Computed values

[SevenNet-0 (machine-learned potential)] NaZnHBr2 (Pmmm): volume = 20.4 Å^3/atom